Simulation summary

ZrCrAs (Pnma) (on the lattice of ZrCrP) was studied in HISS, where its net magnetic moment equals 0.00 μB/atom. C<sub>12</sub>F<sub>8</sub>N<sub>4</sub>S<sub>2</sub> (#12) (under 1.5 GPa) was studied in rVV10 (remark: doubtful: the gap is so narrow that the bands may be inverted), where its mean electron effective mass equals 1.57 m_e. Within PBEsol, SrHfTeO<sub>6</sub> (#149) (remark: doubtful) is found to have a hole mass (harmonic mean over directions) of 5.222 m_e. Within EAM (force field), Ta<sub>3</sub>W<sub>2</sub>Mo<sub>3</sub> (#47) (-1% (001) biaxial strain) is found to have an energy relative to the unstrained cell of 3.894 meV/atom and a mean in-plane stress, positive in tension of -3.796 GPa. ordered Rb<sub>0.5</sub>Na<sub>2.5</sub>As (#71) (-1% (010) biaxial strain) was studied in PBEsol, where its theoretical band gap equals 0.00 eV. delafossite PtCoO<sub>2</sub> was studied in PBEsol (remark: doubtful), where its mean Fermi velocity equals 5.793 10⁵ m/s. Within PBEsol, Ru<sub>5</sub>Rh (#12) (-1.2% (001) biaxial strain) is found to have a density of states within about 0.4 eV of the Fermi level of 0.845 states/eV per atom, an energy relative to the unstrained cell of 8.043 meV/atom and a mean in-plane stress, positive in tension of -8.309 GPa. Zr<sub>3</sub>SSe<sub>2</sub>Te<sub>3</sub> (#156) (at the lattice parameters of Pt<sub>3</sub>SSe<sub>2</sub>Te<sub>3</sub>) was studied in BEEF-vdW, where its density of states within about 0.2 eV of the Fermi level equals 0.246 states/eV per atom.